First-principles data

When Sc₂AlN₃ [C2/c, no. 15] is calculated with DFT (LDA) (remark: doubtful), the mean electron mass is 0.29 m_e. We ran DFT (LDA) on Pb8SSe4Te3 [P3m1] (remark: doubtful: it includes the strain energy of another functional's geometry) and found that its energy of formation is -0.3 eV/atom. When LaYSc₂O₆ [Cm, no. 8] is calculated with DFT-PBE, the calculated band gap is 3.3 eV. We ran DFT-PBEsol on Ca₂TiSnO₆ [P4/mmm, no. 123] (remark: doubtful) and found that its mean electron mass is 0.63 m_e. We ran PET-OMat-S (machine-learned potential) on NbAs (niobium arsenide) [I4₁md, no. 109] (keeping the NbP lattice) and found that its shear modulus (Hill average) is 103.3 GPa, its Young's modulus (Hill average) is 272.5 GPa, its elastic constant C11 is 373.8 GPa, its elastic constant C12 is 242.6 GPa, its elastic constant C13 is 192.3 GPa and its elastic constant C33 is 298.4 GPa. When NbTa₂O₆ [P3̄m1, no. 164] (+1.2% biaxial strain parallel to (0001)) is calculated with CHGNet 0.3.0 (machine-learned potential) (remark: without LO-TO splitting), the top optical phonon is 513 cm-1. When GePb₂C₂Sn [P3m1, no. 156] is calculated with MACE-MPA-0 (machine-learned potential) (remark: doubtful: it relaxed to a cell whose proportions differ from the given one's by over 8%), the volume is 22 Å³/atom. We ran PBE+D3(BJ) on LaI₂ (lanthanum diiodide) [I4/mmm, no. 139] and found that its lowest optical phonon at the zone centre (negative if imaginary) is 74.46 cm⁻¹.